With PBEsol, we obtain for AgAu2InSb2 in P-4m2 a calculated band gap of 0.0 eV.